DFT results

MACE-MPA-0 (machine-learned potential) predicts that Cd2Zn3Se5 (I-4m2, #119) has a volume per atom of 26.2 Å³/atom.